Simulation summary

Zr in place of Al at the Σ = 9 (221) symmetric tilt grain boundary (tilt axis [1-10]) in CsCl-type NiAl, one Al atom replaced by solute per 0.74 nm² of GB, 2.3 Å from the boundary plane / DFT (r2SCAN) (remark: not checked against measurements) / energy change on moving the solute from a substitutional site in bulk NiAl to the segregation site -0.54 eV